| crystal | symmetry | case | theory | remark | result |
|---|---|---|---|---|---|
| amorphous InGaZnO4 of low density (4.75 g/cm³) | - | O atom (bonded to 2 Ga and 1 Zn; 2.74 Å from the defect) at an O vacancy (charge 0; the missing O was bonded to 2 Ga and 1 Zn; nearest metals Zn at 1.3 Å, Ga at 1.6 Å, Ga at 1.7 Å, Ga at 3.5 Å and In at 3.8 Å) | HSE06 on r2SCAN geometries | such values missed their lab check; a learned potential made the glass | quadrupole coupling C_Q of ¹⁷O 5.11 MHz |
| La4RuCd | F-43m | r2SCAN structure | HSE06 | - | mean Fermi velocity 1.93 ×10⁵ m/s |
| monoclinic gallium(III) oxide | - | complex of iron substituting for gallium and an interstitial hydrogen atom, charge +1, at a 6-fold site of Ga, Cs symmetry, local vibrational mode: the 3rd highest of 3, a bend or wag of H across its bond to O | HSE06 at r2SCAN's lattice | - | harmonic wavenumber 1354 cm-1 |
| cubic nickel disilicide | Fm-3m | randomly distributed B_Si substitutional defects, Si-site fraction 18%, overall site fraction 12.1/100, no phonons, direction-averaged | PBEsol + Kubo-Greenwood | not checked against measurements; over 15% unsure, as the sampled cells differ | residual resistivity 40.5 μΩ cm; residual resistivity per defect concentration 3.4 μΩ cm per % of sites |
| reaction MoCp2* + H* → Mo(Cp)* + CpH* on Mo(111) | - | - | rev-vdW-DF2 | this method puts whole depositions too far uphill | reaction energy (each species adsorbed separately) 0.02 eV |
| decomposition of surface-bound AlHBr to surface-bound AlBr and hydrogen adatom on W(110) | - | - | optB88-vdW//rev-vdW-DF2 | the same calculation in rev-vdW-DF2 missed its lab check | activation barrier from the adsorbed reactant 0.34 eV |
| Bi on In's site in free-standing monolayer InSe | - | - | r2SCAN+rVV10 with spin–orbit coupling | such values missed their lab check | transition level above valence band (0/-1) 2.13 eV; transition level below conduction band (0/-1) -0.08 eV; transition level relative to the vacuum level (0/-1) -4.11 eV |
| trigonal intermetallic Pt2Al3 | P-3m1 | J ∥ [11-20] on (0001), single crystal, Fuchs-Sondheimer-type diffuse surfaces with p = 0 | r2SCAN + a Boltzmann size-effect model | not checked against measurements; its bulk resistivity comes from a calculation that missed its lab check | thin-film resistivity at 295 K (5 nm thick) 14.8 μΩ cm; thin-film resistivity at 295 K (10 nm thick) 10.3 μΩ cm; thin-film resistivity at 295 K (20 nm thick) 7.75 μΩ cm |
| a 4-atom Ru cluster on bare WC(0001), ending in W | - | lowest form found, unreacted with the surface | PBEsol | the same calculation in r2SCAN+rVV10 missed its lab check; a larger cell may hold a lower, longer shape | binding energy per atom against isolated adatoms (positive if bound) 0.24 eV; energy to detach one atom as an isolated adatom 0.30 eV; energy per atom relative to the bulk metal 0.50 eV; binding energy per atom against free atoms (positive if bound) 7.26 eV; energy to split into adsorbed clusters of 2 and 2 atoms 0.54 eV |
| In-Ga-Zn oxide (amorphous, 1:3:2 metal atomic ratio) | - | O atom (bonded to 1 In, 2 Ga and 1 Zn; 3.58 Å from the defect) at an O vacancy holding one H (charge +1; as H on metal; the missing O was bonded to 3 Ga and 1 Zn; nearest metals Ga at 1.8 Å, Ga at 2.2 Å, Ga at 2.3 Å, Zn at 2.3 Å and Ga at 2.9 Å) | r²SCAN | such values missed their lab check; a learned potential made the glass | quadrupole coupling C_Q of ¹⁷O 2.97 MHz; field-gradient asymmetry η 0.70 |
| SF6 on bare C-type (bixbyite) Y2O3(111) | - | coverage 0.52 per nm², reacted: split into SF4 (on Y) and 2 × F (on Y), 2 S-F bonds opened | RPBE-D3//r2SCAN+rVV10 | not checked against measurements; other products may be lower | reactive adsorption energy from the gas (negative if exothermic) -1.97 eV |
| ordinary-density a-SiO2 from a bond-switching model, with one extra Zn atom | - | charge: 0, configurational average over supercells | DD-PBE0 on r2SCAN geometries | not checked against measurements; the glass is a bond-switching model | barrier to migrate 10 Å from its lowest site 1.21 eV |
| hexagonal silicon carbide | P6_3mc | two-layer Shockley-type stacking fault with the Zhdanov sequence (6,2) on (0001), 4H crystal, layers counted towards the silicon face in Zhdanov notation, mobile electrons at 2×10²⁰ e⁻/cm³ | LDA on r2SCAN geometries | not checked against measurements | fault energy -52.0 mJ/m² |
| o-hafnia | Pca2_1 | hafnium vacancy, net spin moment: 1 μB for charge -1, 0 μB for charge -2 | HISS | such values missed their lab check | vertical emission energy if radiative (electron capture at charge -1) 2.83 eV; vertical photoionization energy (electron release from charge -2) 6.19 eV; vertical emission energy if radiative (hole capture at charge -2) 0.78 eV; vertical photoionization energy (hole release from charge -1) 4.13 eV |
| clean Cu(111) | - | reaction HfCl4 → HfCl3* + Cl* at a full inhibitor layer of butyl(dimethylamino)dimethylsilane (bound by SiMe2(nBu)(NMe2) → SiC8H20N* + ½ H2; 1.3 per nm²), cell footprint 1.48 nm², gas pressure set to 10 Pa | transition-state theory on r2SCAN+rVV10 | not checked against measurements; from a constrained structure, not a true saddle; the product can fall back, so it assumes a further step that takes 1 s; the top may be a constrained point on the way into the layer; with estimated vibrations | log10 of the net rate per site in s⁻¹, ignoring competing reactions (150 °C) -1.5; log10 of the net rate per site in s⁻¹, ignoring competing reactions (250 °C) -3.6; log10 of the net rate per site in s⁻¹, ignoring competing reactions (350 °C) -4.9 |
| amorphous SiO2 film surface with an areal OH density of 4.1/nm² | - | reaction O-[C8H11O2Si]* + MoO2Cl2 → O-MoOCl2(O[C8H11O2Si])* at a full inhibitor layer of trimethoxy(phenyl)silane (bound by SiPh(OMe)3 + H* → SiC8H11O2* + CH4O; 2.1 per nm²), cell footprint 1.45 nm², gas pressure set to 10 Pa | transition-state theory on rev-vdW-DF2//r2SCAN+rVV10 | not checked against measurements; one patch of a glass that a learned potential made; the product can fall back, so it assumes a further step that takes 1 s; the slab has a lower form; with estimated vibrations | log10 of the net rate per site in s⁻¹, ignoring competing reactions (250 °C) -9.6; log10 of the net rate per site in s⁻¹, ignoring competing reactions (400 °C) -10.2; log10 of the net rate per site in s⁻¹, ignoring competing reactions (550 °C) -10.9 |
| clean Al(111) | - | surface Al atom (bonded to 6 Al, and to N of the adsorbate; 0.6 Å above the adsorbate-free surface's top heavy atom) beside the adsorbed product of the step SiMe3(NMe2) → SiMe3* + NMe2*, surface concentration Γ = 0.91 nm⁻² | PBEsol ΔSCF on r2SCAN+rVV10 geometries | its lab check passed, but had no case like this; the product may have lower forms | core-level Al 2p3/2 binding energy (from the Fermi level, calibrated to one measured line) 72.77 eV; core-level Al 2p3/2 binding-energy shift (relative to the substrate's own line) 0.13 eV |
| otherwise H-saturated Si(111) surface | - | band of the Si-Ge stretch of GeH3 bonded to Si (mixed with the motion of the slab's own bonds; one mode per cell) at the reacting site after the step GeH4(g) → GeH3* + H* (at two neighbouring top atoms (bare Si and bare Si)), lateral cell size 1.2 nm² | r2SCAN+rVV10 | the product may have lower forms | mean length of the stretching bonds 2.379 Å; Cartesian force constant between the bond's two atoms (along the bond) 8.4 eV/Å² |
| hexagonal titanium | P6_3/mmc | diffusion of interstitial nitrogen, slowest axis, ∥ (001) plane | PBEsol + harmonic transition-state theory on rescaled r2SCAN geometries and vibrations | the same calculation in r2SCAN missed its lab check on diffusivities | log10 of the diffusivity in m²/s (100 °C) -38.1; log10 of the diffusivity in m²/s (400 °C) -23.7; log10 of the diffusivity in m²/s (800 °C) -17.1; activation energy of diffusion (Arrhenius slope at 400 °C) 2.39 eV; log10 of the diffusion prefactor D0 in m²/s (400 °C) -5.9 |
| clean Ru(0001) | - | reaction [C6H6N]* + Ru(PhEt)(Et-chd) → [C6H6N]Ru(PhEt)* + Et-chd (Ru(PhEt)(Et-chd) = (1-ethyl-1,4-cyclohexadiene)(ethylbenzene)ruthenium) at a full inhibitor layer of aniline (bound by aniline → C6H6N* + ½ H2; 1.9 per nm²), less one molecule per cell,, cell footprint 1.57 nm², gas pressure set to 10 Pa | transition-state theory on r2SCAN+rVV10 | not checked against measurements; from a constrained structure, not a true saddle; with estimated vibrations | log10 of the prefactor of the reaction from the adsorbed state in s⁻¹ (250 °C) 13.1; log10 of the rate constant of the reaction from the adsorbed state in s⁻¹ (250 °C) -21.4 |
| Ga-doped m-Hf0.75Zr0.25O2 (P21/c), 6.25 cat% Ga, with 1.56% compensating O vacancies | - | zero external stress, random alloy modelled by one Hf23Zr7Ga2O63 SQS | r2SCAN+rVV10 | not checked against measurements | mean optical permittivity 4.59 |
| β-phase Si3N4(0001) with mixed surface termination, 6.0 NH2 plus 6.0 NH per nm² | - | etch step (*N)2(*NH)Si(NH2) + HF(g) → (*N)2SiF(NH2)···*NH2 (HF adding across the Si-N back bond (to *NH)), lateral cell area of 1.50 nm² | ωB97M-V//r2SCAN+rVV10 | r2SCAN+rVV10 missed its lab check on barriers; a higher saddle may lie on the way; the saddle covers only part of the step | activation barrier (from the adsorbed state) 1.29 eV; transition-state energy (relative to the separated reactants) 0.61 eV; reverse barrier 0.29 eV |
| extra Ca atom in hydrogenated amorphous silicon carbide (SiC:H) with 42% H | - | charge state q = +2, electron chemical potential at midgap, average over the cells' most stable sites | PBEsol on r2SCAN geometries | not checked against measurements; the glass is a bond-switching model | solution energy (against bulk Ca) 0.79 eV; solution energy (against a free Ca atom) -1.32 eV |
| Be–Pd pair (neutral atoms, isolated) | - | lowest electronic state found, relative to the separated-atom limit | scalar-relativistic ωB97M-V | not checked against measurements | interaction energy (0.4 Å apart) 742.0 eV; interaction energy (0.45 Å apart) 534.6 eV; interaction energy (0.5 Å apart) 395.3 eV; interaction energy (0.6 Å apart) 229.2 eV; interaction energy (0.7 Å apart) 137.8 eV; interaction energy (0.8 Å apart) 83.23 eV |
| amorphous In-Ga oxide (In:Ga = 2:1) | - | O atom (bonded to 2 In and 1 Ga; 3.47 Å from the defect) at interstitial H (charge +1; as a hydroxyl; nearest metals Ga at 2.3 Å, Ga at 2.5 Å, In at 2.7 Å, In at 3.1 Å and In at 3.3 Å) | r²SCAN | not checked against measurements; a learned potential made the glass; includes a lasting rearrangement of the glass; without the cell's charged background, about 0.2 eV higher per unit of positive charge; with the core hole its sign may differ | initial-state O 1s binding-energy shift (relative to its element's mean in the defect-free film) -0.34 eV; initial-state O 1s binding-energy shift (relative to the same atom without the defect) -0.21 eV |
| first transition state in the aqueous cleavage of the Si-Cl bond of SiCl(OH)2-Cl by water (helped by HF) | - | 3 further explicit waters, etchant at 1 mol/L, associative path; at this point: Si-O forms | B3LYP-D4/C-PCM | - | Si-Cl distance (bond to the leaving group) 2.093 Å; magnitude of the imaginary frequency 135 cm-1; Si-O distance (forming bond) 2.227 Å; angle between the forming bond and the bond to the leaving group 83 degrees |
| elementary step NbF5* + SiCl3* → NbF4* + SiCl3F* on Si-terminated NbSi2(10-12) | - | - | rev-vdW-DF2 | this method missed its lab check; further bonds break past the saddle | activation barrier from the separately adsorbed reactants 0.60 eV |
| excess Co atom in non-crystalline GeSe2 | - | net charge -1, mean of per-cell minimum-energy sites | r²SCAN | a learned potential made the glass; the guest binds to a flaw of the glass in some cells; charge or spin leaves the guest in some cells | Bader charge of Co 0.51 e; net spin moment 1.3 μB |
| F–Ti pair (neutral atoms, isolated) | - | lowest electronic state found, relative to the separated-atom limit | scalar-relativistic PBE0 | not checked against measurements | interaction energy (1.5 Å apart) -4.404 eV |
| BO adsorbed on Si-terminated TiSi2(111) (Strukturbericht C54) | - | - | optB88-vdW//rev-vdW-DF2 | the same calculation in rev-vdW-DF2 missed its lab check | formation energy (against BH3(g), H2O(g) and H2(g)) -1.49 eV |
| NH2OH binding to [In(NH2OH)2(H2O)4]³⁺ in water (giving [In(NH2OH)3(H2O)3]³⁺ + H2O) | - | ligand, in any protonation state: hydroxylamine | r2SCAN-D4/SMD//B3LYP-D4 with no outer waters | the same calculation in ωB97M-V/SMD missed its lab check; the method's mean absolute error on like measurements is 8.8 log units | log10 of the binding constant at 25 °C 4.0 |
| freestanding (110)-oriented tetragonal Hf0.5Zr0.5O2 (P42/nmc) thin film with a thickness of 8 cation layers | - | indices in the a, b, c = 3.6, 3.6, 5.2 Å setting, Hf/Zr alternating plane by plane, after adsorption of 2 H2O per side per 26 Å² cell | r2SCAN on r2SCAN+rVV10 geometries | not checked against measurements | energy of the crystal that it was cut from relative to the bulk monoclinic (P21/c) phase 114.1 meV per cation |